Q: What does DFT-HSE06 give for a neutral V_C center in YFeC (P4_2/mmc) (24-atom cell, chemical potentials of the pure elements) (remark: doubtful: it includes the strain energy of another functional's geometry)?
A: The E_f is 0.9 eV.

Task: estimate the SCAN+rVV10 result for a neutral V_Hf center in HfRh3B (Pm-3m) (35-atom cell, chemical potentials of the pure elements) (remark: doubtful: it includes the strain energy of another functional's geometry).
Answer: E_f 4.8 eV

Q: What does DFT-PBEsol give for a neutral As vacancy in CoNiAs (Pnma) (24-atom cell, from the pure elements)?
A: The E_f is 3.4 eV.

Task: estimate the PET-OMAD-S (machine-learned potential) result for a neutral N_i center in TiTe (P4/nmm) (32-atom supercell, Te-rich conditions) (remark: doubtful: it includes the strain energy of another functional's geometry).
Answer: E_f -1.3 eV

Task: estimate the rVV10 result for a neutral Sn-on-Mg antisite (site 2 of 3) in Mg3Sn5O8 (Pm) (32-atom cell, from the pure elements).
Answer: E_f 4.1 eV

Task: estimate the SevenNet-0 (machine-learned potential) result for a neutral V_Ga center in Ca2AuGa (P4/mmm) (32-atom cell, chemical potentials of the pure elements).
Answer: E_f 0.7 eV

Task: estimate the PET-MAD-S 1.6 (machine-learned potential) result for a neutral V_Cu center in NbPdCu4 (F-43m) (24-atom cell, chemical potentials of the pure elements).
Answer: E_f 1.2 eV

Task: estimate the DFT-HSE06 result for a neutral V_C center (site 3 of 4) in Hf2ZrC3 (P-3m1) (36-atom cell, chemical potentials of the pure elements) (remark: doubtful: it includes the strain energy of another functional's geometry).
Answer: E_f 0.8 eV